[DFT-r2SCAN] RuRh(100) surface in No. 51: work function = 5.15 eV
[DFT-r2SCAN] Co3In2 in R-3m, (0001) surface: work function = 4.48 eV
[DFT-r2SCAN] Y3Cu2Al7 in R-3m, (11-20) surface: work function = 4.06 eV
[DFT-r2SCAN] CePt2Si2(101) surface in No. 129: work function = 3.02 eV
[r2SCAN+rVV10] Hf4RhCu(110) surface in No. 123: work function = 4.07 eV
[DFT-r2SCAN] Lu5Pb3 in P63/mcm, (11-22) surface: work function = 3.60 eV
[r2SCAN+rVV10] HfP in P-6m2, (11-22) surface: work function = 3.86 eV
[DFT-r2SCAN] LaCuSb2(112) surface in No. 129: work function = 4.11 eV
[DFT-PBEsol] Pt2Si(112) surface in No. 139: work function = 5.27 eV; vs experimental value: Pt2Si (I4/mmm): work function 5.6 eV
[DFT-r2SCAN] CdFeO3(001) surface in No. 62: work function = 5.96 eV
[DFT-r2SCAN] Ti6GaC(11-20) surface in No. 148: work function = 3.46 eV
[DFT-PBEsol] Hf3OsCu2 in P-3m1, (10-10) surface: work function = 3.71 eV
[DFT-r2SCAN] Y4HfN5 in C2/m, (101) surface: work function = 1.78 eV
[DFT-PBEsol] Ti10O13(010) surface in No. 12: work function = 2.50 eV
[r2SCAN+rVV10] AgRhTe4(111) surface in No. 10: work function = 4.95 eV
[DFT-PBEsol] Sc6AsSe5 in C2/m, (10-1) surface: work function = 3.28 eV
[DFT-PBEsol] CaNi4B(11-22) surface in No. 191, NM calculation: work function = 3.86 eV
[DFT-r2SCAN] TaReC(110) surface in No. 129: work function = 4.35 eV
[r2SCAN+rVV10] ScCuIn2(112) surface in No. 139: work function = 4.21 eV
[DFT-r2SCAN] Zr2Be2In(100) surface in No. 127: work function = 3.45 eV
[DFT-r2SCAN] SrTi7Ta8C16 in P-1, (01-3) surface: work function = 3.39 eV
[DFT-r2SCAN] PdAu3 in I4/mmm, (111) surface: work function = 5.09 eV
[DFT-r2SCAN] Co12Pt17 in I-43m, (100) surface: work function = 4.97 eV
[DFT-r2SCAN] GdNi2Sn(331) surface in No. 225: work function = 3.25 eV
[r2SCAN+rVV10] Cs3P2(011) surface in No. 15: work function = 1.66 eV
[DFT-PBEsol] Sr5Bi3 in P63/mcm, (0001) surface: work function = 2.20 eV
[DFT-r2SCAN] Nb6PtCu(210) surface in No. 200: work function = 4.02 eV
[DFT-r2SCAN] HfCo2B2(112) surface in No. 139, NM calculation: work function = 4.69 eV
[r2SCAN+rVV10] AlB2-type ZrB2(10-11) surface: work function = 4.17 eV; vs experimental value: ZrB2 (P6/mmm): work function 3.7 eV (probably effective work function, type uncertain, thermionic emission)
[DFT-r2SCAN] Y2InGe2(151) surface in No. 65: work function = 3.46 eV
[DFT-r2SCAN] LaPd3Si2 in C2/m, (201) surface: work function = 2.72 eV
[DFT-r2SCAN] Mn2Ir(001) surface in No. 63: work function = 4.30 eV